{"compound": "Ta2CuCS2", "space_group": "P3m1", "method": "r²SCAN", "density of states within about 0.2 eV of the Fermi level [states/eV per atom]": 0.220, "shear modulus (Hill average) [GPa]": 80.08, "Young's modulus (Hill average) [GPa]": 207.6, "elastic constant C11 [GPa]": 280.1, "elastic constant C12 [GPa]": 98.06, "elastic constant C13 [GPa]": 116.6}
{"compound": "BaSrRu2O6", "space_group": "Imm2", "system": "+1.5% uniaxial strain along [001]", "method": "DFT-LDA", "density of states within about 0.2 eV of the Fermi level [states/eV per atom]": 0.704, "spin polarisation near the Fermi level [%]": 0.61, "largest spin moment on one atom [μB]": 0.906}
{"compound": "Zr2GeC MAX phase", "method": "r²SCAN+SOC", "density of states within about 0.2 eV of the Fermi level [states/eV per atom]": 0.362}
{"compound": "K2TaCl6", "space_group": "Fm-3m", "system": "-0.5% biaxial strain in the (110) plane", "method": "DFT-LDA", "density of states within about 0.2 eV of the Fermi level [states/eV per atom]": 0.916}
{"compound": "Ti6Ga2N", "space_group": "Fm-3m", "method": "optB86b-vdW", "density of states within about 0.2 eV of the Fermi level [states/eV per atom]": 1.368}
{"compound": "Ru5NiCu4", "space_group": "P3m1", "method": "r²SCAN", "density of states within about 0.2 eV of the Fermi level [states/eV per atom]": 0.784, "spin polarisation near the Fermi level [%]": -9.74}
{"compound": "ZrNi2Si2", "space_group": "I4/mmm", "system": "ε_biax = +2% in the (100) plane, all other strains zero", "method": "HSE", "density of states within about 0.2 eV of the Fermi level [states/eV per atom]": 0.375, "energy relative to the unstrained cell [meV/atom]": 13.96, "mean in-plane stress, positive in tension [GPa]": 7.870}
{"compound": "NaTiS2", "space_group": "P-3m1", "system": "pressurized to 15 GPa", "method": "DFT-LDA", "density of states within about 0.2 eV of the Fermi level [states/eV per atom]": 0.468, "mean Fermi velocity [10⁵ m/s]": 3.962}
{"compound": "Nb2Ru5Al", "space_group": "Pmmm", "method": "r²SCAN", "density of states within about 0.2 eV of the Fermi level [states/eV per atom]": 0.845}
{"compound": "SbNiF6", "space_group": "R-3", "system": "pressurized to 6 GPa", "method": "r²SCAN", "density of states within about 0.2 eV of the Fermi level [states/eV per atom]": 0.251, "spin polarisation near the Fermi level [%]": -80.05, "largest spin moment on one atom [μB]": 1.662}
{"compound": "NbRh2Zn", "space_group": "Fm-3m", "method": "vdW-DF2", "density of states within about 0.2 eV of the Fermi level [states/eV per atom]": 0.934, "mean Fermi velocity [10⁵ m/s]": 2.407}
{"compound": "ordered Si0.5Sn0.5", "space_group": "Fm-3m", "method": "DFT-LDA", "density of states within about 0.2 eV of the Fermi level [states/eV per atom]": 0.518, "mean Fermi velocity [10⁵ m/s]": 12.95, "energy relative to the P3m1 structure [meV/atom]": 133.9}
{"compound": "NiB4", "space_group": "R-3m", "system": "+0.8% isotropic strain within the (0001) plane", "method": "HSE", "density of states within about 0.2 eV of the Fermi level [states/eV per atom]": 0.106, "energy relative to the unstrained cell [meV/atom]": 1.247, "mean in-plane stress, positive in tension [GPa]": 3.466}
{"compound": "α-WB", "space_group": "I41/amd", "system": "+4.5% uniaxial strain along [100]", "method": "r²SCAN+rVV10", "density of states within about 0.2 eV of the Fermi level [states/eV per atom]": 0.294, "energy relative to the unstrained cell [meV/atom]": 26.27, "uniaxial stress, positive in tension [GPa]": 17.50}
{"compound": "La2GaTe", "space_group": "R-3m", "method": "DFT-LDA", "density of states within about 0.2 eV of the Fermi level [states/eV per atom]": 0.741, "mean Fermi velocity [10⁵ m/s]": 3.076}
{"compound": "MoNbAs3", "space_group": "C2/m", "system": "-1.6% isotropic strain within the (100) plane", "method": "r²SCAN", "density of states within about 0.2 eV of the Fermi level [states/eV per atom]": 0.453, "energy relative to the unstrained cell [meV/atom]": 6.580, "mean in-plane stress, positive in tension [GPa]": -3.731}